Computed values

DFT (r2SCAN) gives Be2Mn in P6_3/mmc, #194 a net magnetization of 0.00 μB/atom.
DFT (r2SCAN) gives MgNi3Si2 in P6_3/mmc, #194 a net magnetization of 0.00 μB/atom.